We ran DD-r²SCAN on the V_Ga-Hf_In associate in InGaZnO4 (space group P2/m) (cation-ordered, 6-fold O-coordinated In site at a mean 2.19 Å, total moment 0 μB (charge +2) and 1 μB (charge +1), metastable at charges +2 and +1) (remark: the same atoms are lower as another defect; the spin is unsure; may be a broken-symmetry spin state; the carrier changes its orbital on the way; from an extrapolated curve; such barriers missed their lab check, and real ones can be far lower) and found that its classical barrier for hole capture at charge state +1 (configuration-coordinate diagram) is 0.02 eV.
We ran ωB97M-V/SMD//B3LYP-D4 on the intermediate in the aqueous oxidation of the Si-Si bond of SiF-Si at a corner of a ten-atom cage cut from silicon and capped with H, as on a (111) face (a cluster model of silicon) by H2O2 with NH3 (3 further explicit waters, etchant at 1 mol/L, its parts already together, multistep oxidation; at this point: adduct) and found that its Wiberg bond index of the Si–Si bond to the leaving group is 0.76, its IAO charge on the central Si atom is 0.81 e, its net atomic charge of the leaving Si from IAO population analysis is 0.05 e and its Si-O WBO (newly formed bond) is 0.44.